Relaxed structures from a DFT study of interstitial C near the interface of nitrided SiO2 on the polar faces of 4H-SiC

They can include metastable forms and reference structures, such as a clean host or a free molecule. Learned potentials proposed many of the starting structures, and made any amorphous part.

A periodic cell (C84H3N13O62Si122, charge -2), relaxed in r2SCAN:
284
Lattice="11.0972 0 0 -0.4268 11.089 0 -0.4669 -0.38 26.8402" pbc="T T T"
C 7.982 0.686 0.533
C 2.031 2.039 0.692
C 6.34 6.499 0.749
C 3.288 7.271 0.687
C 0.21 7.931 0.677
C 10.13 2.92 0.775
C 1.215 5.04 0.842
N 5.003 1.357 0.906
N 7.087 3.587 0.941
N 8.375 8.769 0.872
N 5.405 9.546 0.852
N 2.452 10.231 0.919
N 10.545 10.953 0.877
N 4.193 4.264 0.952
N 9.249 5.808 0.981
Si 9.73 1.116 1.299
Si 6.676 1.885 1.345
Si 5.027 7.836 1.283
Si 1.996 8.534 1.326
Si 10.046 9.271 1.292
Si 7.103 9.987 1.252
Si 1.579 0.304 1.351
Si 3.759 2.569 1.356
Si 0.768 3.31 1.405
Si 8.769 4.117 1.411
Si 5.84 4.756 1.428
Si 2.944 5.494 1.417
Si 8.05 7.059 1.401
Si 4.138 10.738 1.357
Si -0.159 6.232 1.458
C 1.582 0.356 3.231
C 9.682 1.114 3.192
C 6.706 1.837 3.227
C 3.714 2.571 3.245
C 4.994 7.755 3.188
C 1.994 8.481 3.21
C 10.127 9.222 3.195
C 7.128 10.011 3.17
C 4.142 10.714 3.238
C 0.754 3.301 3.255
C 8.82 4.064 3.261
C 5.857 4.809 3.286
C 2.885 5.542 3.275
C -0.119 6.261 3.3
C 7.982 7.04 3.267
Si 8.835 10.47 3.841
Si 6.276 0.121 3.876
Si 3.288 0.851 3.89
Si 0.301 1.576 3.871
Si 8.403 2.333 3.879
Si 5.427 3.072 3.897
Si 2.452 3.808 3.904
Si 10.541 4.511 3.879
Si 7.56 5.309 3.916
Si 4.586 6.044 3.901
Si 1.597 6.77 3.894
Si 9.693 7.523 3.907
Si 6.7 8.281 3.86
Si 3.71 8.988 3.864
Si 0.724 9.719 3.868
C 10.537 4.48 5.714
C 8.832 10.465 5.736
C 6.276 0.119 5.77
C 3.292 0.858 5.779
C 0.299 1.564 5.751
C 8.401 2.328 5.76
C 5.432 3.079 5.78
C 2.446 3.814 5.78
C 7.561 5.308 5.786
C 4.584 6.048 5.778
C 1.595 6.779 5.764
C 9.701 7.524 5.788
C 6.695 8.269 5.756
C 3.709 8.989 5.764
C 0.734 9.721 5.755
Si -0.13 6.205 6.32
Si 1.585 0.347 6.403
Si 9.682 1.098 6.388
Si 6.705 1.841 6.417
Si 3.727 2.588 6.414
Si 0.731 3.286 6.389
Si 8.829 4.059 6.411
Si 5.858 4.813 6.423
Si 2.874 5.552 6.404
Si 7.986 7.035 6.418
Si 4.994 7.77 6.42
Si 2 8.498 6.423
Si 10.127 9.26 6.413
Si 7.132 9.981 6.411
Si 4.145 10.714 6.413
C -0.181 5.813 8.044
C 1.606 0.341 8.282
C 9.665 1.143 8.262
C 6.69 1.841 8.302
C 3.739 2.596 8.289
C 0.759 3.197 8.254
C 8.76 4.046 8.269
C 5.846 4.814 8.307
C 2.888 5.554 8.27
C 7.966 7.05 8.281
C 4.976 7.771 8.31
C 2.041 8.561 8.309
C 10.106 9.414 8.276
C 7.138 9.981 8.303
C 4.162 10.733 8.306
Si 1.198 4.936 8.802
Si -0.135 -0.018 8.935
Si 7.982 0.624 8.933
Si 5.004 1.363 8.941
Si 2.05 2.034 8.889
Si 10.071 2.858 8.861
Si 7.114 3.567 8.938
Si 4.147 4.33 8.947
Si 9.249 5.801 8.915
Si 6.273 6.549 8.938
Si 8.463 8.757 8.944
Si 5.431 9.488 8.947
Si 3.255 7.278 8.966
Si 2.473 10.25 8.961
C -0.285 6.827 9.101
Si 0.341 8.4 9.094
C 10.076 2.857 10.719
C 1.194 5.061 10.67
C 7.988 0.64 10.836
C 4.998 1.377 10.839
C 2.047 2.074 10.753
C 7.123 3.588 10.836
C 9.179 5.748 10.847
C 6.267 6.559 10.84
C 8.44 8.786 10.849
C -0.119 -0.036 10.853
C 4.145 4.342 10.858
Si -0.14 6.4 10.894
C 3.259 7.287 10.879
C 5.42 9.491 10.853
C 2.457 10.263 10.882
C 0.334 8.257 10.997
Si 0.725 3.349 11.157
Si 6.699 1.879 11.45
Si 8 7.04 11.447
Si 1.594 0.413 11.511
Si 9.703 1.182 11.452
Si 3.703 2.614 11.462
Si 8.851 4.067 11.468
Si 5.866 4.831 11.477
Si 2.811 5.546 11.482
Si 4.978 7.756 11.496
Si 7.132 10 11.46
Si 4.157 10.745 11.476
Si 2.018 8.553 11.571
Si 10.114 9.36 11.555
C 0.729 3.351 12.884
C 6.687 1.896 13.327
C 8.006 7.075 13.321
C 9.719 1.191 13.362
C 3.69 2.626 13.376
C 8.9 4.058 13.386
C 5.907 4.847 13.402
C 2.816 5.519 13.436
C 4.973 7.738 13.429
C 1.995 8.511 13.448
C 7.114 10.024 13.359
C 4.144 10.728 13.374
C 1.591 0.435 13.508
C 10.103 9.347 13.457
C -0.137 6.269 13.598
Si 0.357 1.869 13.917
Si 2.206 3.753 13.898
Si -0.366 4.452 13.892
Si 7.676 5.35 13.937
Si 6.259 0.174 13.956
Si 3.33 0.906 14.012
Si 8.41 2.383 13.951
Si 5.422 3.143 13.986
Si 4.545 5.977 14.049
Si 9.71 7.571 13.979
Si 6.71 8.272 13.98
Si 3.703 9.001 13.977
Si 8.803 10.574 13.982
Si 1.54 6.74 14.114
Si 0.723 9.766 14.104
C 0.747 3.305 15.208
H 6.706 8.274 15.464
O 3.627 0.987 15.648
O 8.37 2.219 15.599
O 7.958 5.475 15.565
O 3.534 8.976 15.613
O 8.538 10.767 15.621
N 6.291 0.424 15.712
O 4.559 5.701 15.704
N 9.492 7.817 15.714
N 5.368 3.118 15.761
N 1.687 6.821 15.926
N 0.754 9.453 15.864
Si 7.907 0.781 16.211
Si 5.047 1.481 16.296
H 0.751 3.269 16.298
Si 2.163 8.465 16.322
Si 9.004 6.345 16.444
Si 5.007 4.511 16.725
Si -0.612 8.791 16.721
O 10.369 5.475 16.768
Si 0.631 6.291 17.197
O 6.115 5.171 17.731
O 7.901 0.892 17.798
O 3.911 3.953 17.841
O 8.233 6.77 17.783
O 0.045 7.715 17.771
O 4.897 1.531 17.922
O 2.605 8.492 17.865
O 9.759 9.711 17.854
Si 6.88 6.345 18.526
O 1.181 5.683 18.634
O 5.958 7.673 18.708
O 0.312 0.663 18.843
Si 4.006 2.616 18.758
O 2.528 2.022 19.028
Si 10.021 10.494 19.226
Si 7.629 0.402 19.294
Si 2.483 8.881 19.402
O 6.053 10.338 19.364
O 2.108 10.455 19.472
Si 1.736 0.767 19.613
O 9.027 -0.185 19.817
Si 5.55 8.832 19.759
O 7.429 5.801 19.947
Si 0.689 6.401 20.03
O 3.964 8.783 20.041
O 10.144 6.235 20.135
O 1.446 7.859 20.137
O 7.403 1.748 20.164
O 4.66 2.842 20.217
O -0.377 9.819 20.568
Si 8.806 5.534 20.753
O 8.935 3.904 20.891
O 1.385 0.896 21.209
O 6.249 8.425 21.157
Si 7.929 2.715 21.361
O 1.191 5.654 21.389
Si 5.139 2.623 21.738
Si 0.205 10.675 21.838
O 6.561 3.382 21.943
O 5.436 1.073 22.14
O 8.569 6.161 22.218
O 7.593 10.421 22.16
O 8.671 1.828 22.502
Si 6.608 9.199 22.511
O 3.982 3.117 22.74
O 10.523 0.012 22.802
O 1.272 9.897 22.781
Si 8.97 0.316 23.009
Si 1.287 5.78 22.989
O 5.304 9.808 23.238
O 2.337 6.923 23.435
Si 5.279 0.239 23.519
O 1.83 4.372 23.54
Si 7.726 6.612 23.496
O 7.333 8.168 23.479
O 6.395 5.703 23.653
O -0.108 6.117 23.721
O 3.718 0.227 23.849
Si 3.182 3.655 24.026
Si 2.042 10.352 24.141
O 8.609 -0.009 24.57
O 4.588 7.31 24.662
O 6.137 0.866 24.76
O 4.2 4.672 24.764
Si 5.295 5.856 24.818
O 8.632 6.519 24.809
Si 2.993 7.518 24.779
O 2.587 9.057 24.912
O 2.645 2.52 25.045
O 1.503 0.12 25.099
Si 10.124 6.034 25.09
O -0.053 2.143 25.184
O 8.269 2.351 25.326
O 9.979 4.447 25.431
Si 7.594 0.853 25.515
Si 1.423 1.638 25.668
Si 9.734 2.891 25.806
O 2.535 6.694 26.102
O -0.284 7.131 26.101
O 6.126 5.863 26.192
H 0.796 4.672 26.593

A periodic cell (C84H3N13O62Si122, charge -2), relaxed in r2SCAN:
284
Lattice="11.0972 0 0 -0.4268 11.089 0 -0.4669 -0.38 26.8402" pbc="T T T"
C 7.976 0.712 0.537
C 2.021 2.077 0.696
C 3.279 7.3 0.689
C 0.2 7.962 0.677
C 10.121 2.952 0.786
C 6.332 6.525 0.75
N 4.997 1.389 0.909
C 1.207 5.074 0.851
N 8.359 8.795 0.866
N 5.394 9.575 0.852
N 2.439 10.263 0.922
N 10.532 10.985 0.875
N 7.088 3.619 0.959
N 4.188 4.296 0.958
N 9.243 5.837 0.992
Si 1.567 0.342 1.347
Si 9.72 1.146 1.308
Si 5.02 7.862 1.282
Si 1.985 8.564 1.33
Si 10.029 9.302 1.284
Si 7.091 10.014 1.255
Si 6.671 1.914 1.352
Si 3.752 2.601 1.361
Si 0.757 3.349 1.42
Si 8.77 4.149 1.431
Si 5.835 4.786 1.436
Si 2.938 5.526 1.425
Si 8.04 7.087 1.405
Si 4.128 10.769 1.358
Si -0.166 6.265 1.466
C 1.565 0.407 3.218
C 9.671 1.147 3.201
C 6.701 1.866 3.234
C 3.705 2.601 3.249
C 4.99 7.778 3.185
C 1.98 8.514 3.217
C 10.103 9.254 3.18
C 7.115 10.039 3.175
C 4.131 10.744 3.234
C 0.738 3.352 3.278
C 8.825 4.101 3.29
C 5.852 4.836 3.295
C 2.879 5.573 3.282
C -0.125 6.304 3.307
C 7.975 7.068 3.272
Si 0.691 9.773 3.84
Si 8.822 10.501 3.847
Si 6.264 0.149 3.88
Si 3.273 0.877 3.888
Si 0.287 1.626 3.881
Si 8.397 2.366 3.891
Si 5.418 3.098 3.902
Si 2.446 3.838 3.915
Si 10.542 4.579 3.925
Si 7.552 5.34 3.926
Si 4.579 6.069 3.906
Si 1.589 6.795 3.908
Si 9.686 7.557 3.908
Si 6.692 8.306 3.866
Si 3.708 9.013 3.858
C 3.712 8.998 5.747
C 0.672 9.796 5.693
C 8.81 10.498 5.745
C 6.257 0.143 5.771
C 3.274 0.874 5.774
C 0.279 1.641 5.762
C 8.398 2.367 5.776
C 5.425 3.096 5.783
C 2.444 3.839 5.788
C 10.545 4.593 5.793
C 7.557 5.334 5.8
C 4.586 6.059 5.784
C 1.599 6.798 5.787
C 9.69 7.557 5.785
C 6.69 8.286 5.766
Si 1.951 8.579 6.334
Si 1.552 0.4 6.396
Si 9.675 1.126 6.395
Si 6.696 1.86 6.417
Si 3.719 2.594 6.414
Si 0.728 3.362 6.419
Si 8.836 4.098 6.411
Si 5.856 4.823 6.43
Si 2.891 5.564 6.428
Si -0.116 6.332 6.42
Si 7.987 7.061 6.426
Si 4.989 7.773 6.428
Si 10.1 9.284 6.426
Si 7.107 10.005 6.415
Si 4.119 10.718 6.413
C 1.673 8.884 8.059
C 1.525 0.489 8.263
C 9.665 1.129 8.27
C 6.698 1.854 8.302
C 3.743 2.558 8.285
C 0.735 3.401 8.295
C 8.839 4.101 8.279
C 5.876 4.798 8.316
C 2.952 5.452 8.286
C -0.104 6.336 8.278
C 8.018 7.042 8.312
C 5.07 7.719 8.306
C 10.026 9.299 8.309
C 7.073 9.993 8.305
C 4.117 10.696 8.298
Si -0.142 -0.086 8.928
Si 7.97 0.621 8.931
Si 4.992 1.324 8.937
Si 2.012 2.135 8.889
Si 10.105 2.857 8.868
Si 7.15 3.578 8.938
Si 1.208 5.158 8.912
Si 9.309 5.818 8.933
Si 8.376 8.792 8.946
Si 2.358 10.324 8.909
Si 4.182 4.247 8.953
Si 6.339 6.521 8.952
Si 0.281 8.063 8.951
Si 5.372 9.454 8.962
Si 3.532 7.016 9.13
C 2.237 8.116 9.19
C 10.098 2.84 10.721
C -0.122 -0.089 10.844
C 7.984 0.624 10.832
C 5.003 1.336 10.832
C 2.04 2.09 10.752
C 7.156 3.578 10.835
C 1.198 5.126 10.779
C 9.296 5.791 10.838
C 8.389 8.782 10.844
C 2.402 10.303 10.838
C 4.179 4.263 10.869
C 6.334 6.515 10.855
C 0.184 8.036 10.886
C 5.395 9.452 10.866
C 3.455 7.095 11.031
Si 2.042 8.433 11.079
Si 0.743 3.356 11.165
Si 9.707 1.144 11.435
Si 6.699 1.857 11.44
Si 8.879 4.063 11.438
Si 8.024 7.04 11.447
Si 1.58 0.404 11.505
Si 3.713 2.56 11.466
Si 5.885 4.8 11.485
Si -0.105 6.305 11.494
Si 10.097 9.289 11.497
Si 7.1 9.989 11.46
Si 4.11 10.703 11.455
Si 2.891 5.465 11.571
Si 5.059 7.706 11.574
C 0.74 3.324 12.895
C 9.72 1.17 13.341
C 6.683 1.872 13.316
C 8.017 7.053 13.322
C 1.98 8.462 13.346
C 3.69 2.585 13.386
C 8.908 4.047 13.364
C 5.915 4.819 13.411
C 10.105 9.319 13.412
C 7.112 10.006 13.357
C 4.13 10.696 13.354
C 1.583 0.41 13.503
C 2.839 5.456 13.499
C -0.116 6.245 13.46
C 5.014 7.717 13.486
Si 6.244 0.144 13.943
Si 0.355 1.825 13.908
Si 8.405 2.357 13.923
Si 2.214 3.71 13.93
Si -0.366 4.381 13.911
Si 7.674 5.326 13.932
Si 3.664 8.958 13.914
Si 3.326 0.862 14.008
Si 5.42 3.113 13.989
Si 9.697 7.579 13.96
Si 6.728 8.265 14.015
Si 0.745 9.709 14.036
Si 8.809 10.554 13.956
Si 4.569 5.958 14.083
Si 1.589 6.75 14.061
C 0.72 3.273 15.218
H 6.8 8.277 15.496
O 3.627 0.952 15.646
O 8.375 2.2 15.572
O 7.962 5.442 15.558
O 3.514 8.949 15.563
O 8.55 10.748 15.599
N 6.293 0.401 15.7
O 4.596 5.689 15.736
N 9.526 7.765 15.685
N 5.37 3.09 15.765
N 0.744 9.433 15.825
N 1.644 6.795 15.876
Si 7.913 0.76 16.187
Si 5.046 1.449 16.292
H 0.694 3.24 16.307
Si 2.146 8.444 16.267
Si 9.003 6.314 16.436
Si 5.027 4.482 16.739
O 10.368 5.438 16.736
Si -0.599 8.77 16.697
Si 0.627 6.264 17.176
O 6.14 5.134 17.75
O 0.033 7.683 17.75
O 7.913 0.881 17.774
O 3.92 3.932 17.844
O 8.236 6.758 17.768
O 2.586 8.447 17.816
O 9.76 9.68 17.833
O 4.896 1.504 17.92
Si 6.885 6.334 18.522
O 1.173 5.66 18.616
O 5.962 7.662 18.689
O 0.287 0.647 18.826
Si 3.998 2.587 18.75
O 2.512 2.001 18.991
Si 10.011 10.467 19.208
Si 7.625 0.388 19.268
Si 2.472 8.861 19.347
O 6.039 10.334 19.326
O 2.087 10.433 19.409
Si 1.721 0.745 19.577
Si 5.54 8.829 19.729
O 9.01 -0.228 19.792
O 7.434 5.818 19.951
Si 0.687 6.39 20.013
O 3.952 8.774 19.988
O 7.407 1.732 20.142
O 10.143 6.226 20.123
O 1.44 7.848 20.102
O 4.634 2.808 20.216
O -0.384 9.806 20.557
Si 8.809 5.525 20.75
O 8.93 3.894 20.863
O 6.224 8.441 21.139
O 1.392 0.874 21.177
Si 7.921 2.709 21.337
O 1.188 5.663 21.383
Si 5.131 2.617 21.734
Si 0.198 10.67 21.823
O 6.552 3.384 21.908
O 5.439 1.073 22.146
O 8.577 6.133 22.223
O 7.582 10.429 22.152
O 8.658 1.835 22.491
Si 6.597 9.205 22.494
O 3.987 3.122 22.742
O 10.513 0.024 22.777
O 1.258 9.907 22.787
Si 8.96 0.325 23
Si 1.286 5.793 22.985
O 5.301 9.809 23.242
O 2.335 6.936 23.433
O 7.334 8.166 23.442
Si 5.276 0.24 23.525
O 1.833 4.383 23.529
Si 7.728 6.612 23.488
O 6.394 5.709 23.656
O -0.105 6.129 23.724
O 3.713 0.234 23.848
Si 3.182 3.668 24.024
Si 2.03 10.367 24.145
O 8.604 0.007 24.563
O 4.584 7.324 24.66
O 6.133 0.872 24.765
O 4.196 4.688 24.762
Si 5.292 5.871 24.82
O 8.632 6.543 24.804
Si 2.988 7.533 24.779
O 2.575 9.071 24.914
O 2.64 2.538 25.043
O 1.498 0.145 25.102
Si 10.122 6.055 25.091
O -0.063 2.167 25.189
O 8.265 2.366 25.329
O 9.969 4.471 25.438
Si 7.592 0.868 25.516
Si 1.415 1.665 25.672
Si 9.726 2.915 25.815
O 2.531 6.711 26.105
O -0.289 7.154 26.102
O 6.121 5.88 26.195
H 0.788 4.702 26.602

A periodic cell (C84H3N13O62Si122, charge -2), relaxed in r2SCAN:
284
Lattice="11.0972 0 0 -0.4268 11.089 0 -0.4669 -0.38 26.8402" pbc="T T T"
C 7.963 0.69 0.526
C 2.008 2.051 0.693
C 6.318 6.505 0.746
C 3.271 7.276 0.676
C 0.19 7.938 0.665
C 10.109 2.931 0.777
C 1.197 5.051 0.832
N 5.384 9.55 0.842
N 4.986 1.367 0.899
N 4.176 4.271 0.946
N 8.346 8.771 0.858
N 2.43 10.239 0.909
N 10.52 10.96 0.865
N 7.075 3.596 0.952
N 9.226 5.812 0.978
Si 7.079 9.991 1.248
Si 1.556 0.313 1.343
Si 9.707 1.123 1.294
Si 6.659 1.892 1.347
Si 5.008 7.84 1.28
Si 1.977 8.538 1.311
Si 10.018 9.276 1.274
Si 4.119 10.746 1.348
Si 3.741 2.578 1.355
Si 0.746 3.329 1.409
Si 8.755 4.125 1.427
Si 5.822 4.763 1.43
Si 2.927 5.5 1.412
Si -0.181 6.238 1.448
Si 8.025 7.063 1.398
C 1.554 0.368 3.216
C 9.655 1.123 3.181
C 6.689 1.843 3.228
C 3.694 2.579 3.24
C 4.975 7.76 3.183
C 1.976 8.477 3.19
C 10.092 9.222 3.17
C 7.104 10.017 3.168
C 4.124 10.721 3.222
C 0.728 3.33 3.26
C 8.811 4.075 3.285
C 5.835 4.815 3.289
C 2.867 5.546 3.268
C -0.145 6.271 3.285
C 7.956 7.042 3.263
Si 3.692 8.997 3.849
Si 0.69 9.715 3.823
Si 8.814 10.478 3.833
Si 6.254 0.129 3.88
Si 3.272 0.854 3.878
Si 0.268 1.605 3.852
Si 8.385 2.34 3.889
Si 5.407 3.075 3.899
Si 2.433 3.814 3.908
Si 10.529 4.548 3.922
Si 7.536 5.313 3.921
Si 4.562 6.051 3.902
Si 1.567 6.761 3.878
Si 9.669 7.52 3.893
Si 6.68 8.286 3.859
C 0.257 1.617 5.712
C 1.56 6.752 5.742
C 3.688 8.993 5.74
C 0.682 9.699 5.68
C 8.809 10.473 5.728
C 6.25 0.127 5.775
C 3.267 0.853 5.761
C 8.39 2.336 5.775
C 5.413 3.079 5.778
C 2.43 3.819 5.783
C 10.533 4.552 5.792
C 7.537 5.307 5.795
C 4.561 6.054 5.785
C 9.662 7.512 5.766
C 6.675 8.273 5.762
Si 1.513 0.348 6.271
Si 1.964 8.482 6.33
Si 9.677 1.095 6.403
Si 6.688 1.848 6.429
Si 3.704 2.585 6.414
Si 0.724 3.308 6.429
Si 8.822 4.067 6.412
Si 5.83 4.809 6.423
Si 2.849 5.554 6.407
Si -0.148 6.288 6.42
Si 7.958 7.035 6.417
Si 4.969 7.784 6.418
Si 10.079 9.239 6.385
Si 7.109 9.993 6.411
Si 4.111 10.707 6.435
C 1.405 0.231 8.048
C 1.892 8.499 8.152
C 10.006 9.204 8.247
C 9.666 1.083 8.28
C 6.704 1.871 8.318
C 3.748 2.624 8.271
C 0.755 3.275 8.294
C 8.821 4.075 8.282
C 5.832 4.815 8.31
C 2.849 5.599 8.284
C -0.161 6.299 8.291
C 7.947 7.019 8.308
C 4.978 7.784 8.313
C 7.129 9.986 8.307
C 4.262 10.722 8.303
C 1.427 9.894 8.712
Si 7.984 0.632 8.931
Si 2.178 1.818 8.941
Si 10.115 2.809 8.854
Si 7.13 3.587 8.93
Si 4.115 4.338 8.928
Si 1.138 5.067 8.869
Si 9.263 5.794 8.917
Si 6.247 6.537 8.938
Si 3.232 7.358 8.918
Si 0.274 8.114 8.927
Si 8.378 8.747 8.921
Si -0.545 10.876 8.902
Si 4.98 1.375 8.955
Si 5.445 9.496 8.954
Si 2.746 10.785 9.399
C 10.099 2.843 10.718
C 1.172 5.115 10.746
C -0.065 -0.093 10.844
C 8.013 0.639 10.846
C 2.039 2.084 10.802
C 7.152 3.609 10.838
C 9.283 5.813 10.832
C 6.282 6.551 10.842
C 8.438 8.781 10.835
C 5.032 1.381 10.884
C 4.148 4.34 10.855
C 3.286 7.303 10.852
C 0.32 8.042 10.861
C 5.456 9.496 10.884
Si 0.743 3.345 11.153
C 2.565 10.271 11.179
Si 9.745 1.148 11.429
Si 8.884 4.075 11.428
Si 8.004 7.055 11.431
Si 6.735 1.886 11.462
Si 3.713 2.607 11.476
Si 5.87 4.829 11.469
Si 2.849 5.563 11.466
Si -0.099 6.299 11.465
Si 4.997 7.767 11.489
Si 2.022 8.527 11.527
Si 10.155 9.291 11.469
Si 7.161 10.005 11.47
Si 1.627 0.412 11.589
Si 4.25 10.751 11.625
C 0.745 3.345 12.89
C 9.756 1.187 13.348
C 6.725 1.898 13.35
C 8.018 7.068 13.308
C 3.712 2.623 13.408
C 8.922 4.07 13.363
C 5.918 4.842 13.398
C 2.841 5.52 13.428
C -0.111 6.27 13.447
C 4.989 7.734 13.428
C 1.991 8.487 13.433
C 10.144 9.323 13.405
C 7.155 10.022 13.377
C 4.22 10.733 13.498
C 1.61 0.438 13.59
Si 0.378 1.866 13.934
Si 8.447 2.38 13.939
Si 2.229 3.756 13.895
Si -0.357 4.407 13.903
Si 7.676 5.342 13.921
Si 6.325 0.178 14.02
Si 5.45 3.14 14.001
Si 4.566 5.976 14.048
Si 9.699 7.594 13.956
Si 6.723 8.273 13.979
Si 3.716 8.989 13.979
Si 8.849 10.57 13.961
Si 3.37 0.906 14.075
Si 1.581 6.738 14.094
Si 0.742 9.753 14.11
C 0.747 3.345 15.215
H 6.729 8.252 15.463
O 8.458 2.23 15.592
O 7.948 5.463 15.55
O 3.52 8.911 15.611
O 8.62 10.769 15.612
O 3.688 1.002 15.709
O 4.561 5.697 15.703
N 9.526 7.776 15.683
N 6.381 0.445 15.767
N 5.421 3.127 15.776
N 1.634 6.778 15.892
N 0.758 9.424 15.871
Si 8.006 0.796 16.225
Si 5.122 1.494 16.332
H 0.736 3.328 16.305
Si 2.148 8.415 16.314
Si 8.989 6.326 16.433
Si 5.019 4.513 16.729
O 10.346 5.441 16.742
Si -0.607 8.768 16.721
Si 0.608 6.249 17.192
O 6.117 5.184 17.736
O 8.02 0.911 17.813
O 3.914 3.947 17.832
O 8.229 6.784 17.761
O 0.03 7.675 17.762
O 2.6 8.39 17.853
O 9.756 9.675 17.855
O 4.972 1.558 17.957
Si 6.879 6.363 18.52
O 1.16 5.646 18.625
O 5.962 7.693 18.683
O 0.299 0.645 18.829
Si 4.018 2.615 18.759
O 2.546 1.981 18.979
Si 10.021 10.468 19.226
Si 7.658 0.404 19.289
O 6.061 10.358 19.315
Si 2.484 8.846 19.375
O 2.087 10.415 19.388
Si 1.74 0.736 19.571
Si 5.556 8.857 19.731
O 9.028 -0.229 19.834
O 7.431 5.825 19.938
Si 0.684 6.379 20.027
O 3.969 8.799 20.009
O 10.139 6.234 20.127
O 1.455 7.829 20.126
O 7.417 1.743 20.161
O 4.629 2.863 20.229
O -0.362 9.798 20.56
Si 8.8 5.54 20.753
O 8.922 3.911 20.882
O 6.258 8.457 21.126
O 1.419 0.864 21.172
Si 7.923 2.719 21.361
O 1.181 5.633 21.385
Si 5.124 2.628 21.744
Si 0.212 10.669 21.825
O 6.55 3.383 21.933
O 5.419 1.075 22.129
O 8.559 6.166 22.214
O 7.579 10.443 22.171
O 8.67 1.844 22.506
Si 6.598 9.212 22.497
O 10.522 0.032 22.766
O 3.974 3.117 22.751
O 1.265 9.897 22.785
Si 8.971 0.331 23.011
Si 1.273 5.777 22.988
O 5.279 9.805 23.21
O 2.315 6.93 23.424
Si 5.267 0.237 23.508
O 1.82 4.374 23.544
Si 7.712 6.618 23.491
O 7.316 8.173 23.458
O 6.384 5.705 23.648
O -0.126 6.113 23.709
O 3.707 0.231 23.849
Si 3.17 3.658 24.036
Si 2.03 10.358 24.147
O 8.623 0.005 24.572
O 4.574 7.313 24.635
O 6.139 0.855 24.741
O 4.19 4.676 24.765
Si 5.282 5.863 24.813
O 8.619 6.535 24.801
Si 2.98 7.521 24.769
O 2.575 9.06 24.911
O 2.628 2.523 25.048
O 1.487 0.131 25.095
Si 10.108 6.039 25.083
O -0.074 2.152 25.183
O 8.249 2.357 25.324
O 9.954 4.454 25.423
Si 7.587 0.854 25.513
Si 1.401 1.648 25.672
Si 9.712 2.9 25.81
O 2.532 6.689 26.088
O -0.295 7.134 26.087
O 6.109 5.877 26.187
H 0.781 4.68 26.583
